First-principles data

Compound & System & Method & Remark & Core-level C 1s binding energy (from the vacuum level of the adsorbate-free surface, calibrated to one measured line) [eV] \\
\hline
α-cristobalite SiO2(101) surface carrying 4.9 Si-H per nm² & C atom (in C2H5O2; bonded to H, 2 O and C) of reacted acetic acid (turned into C2H5O2 (with H from the slab, on Si)), at a coverage of 0.61/nm² & r²SCAN ΔSCF on r²SCAN+rVV10 geometries & its lab check passed, but had no case like this; other products may be lower & 293.56 \\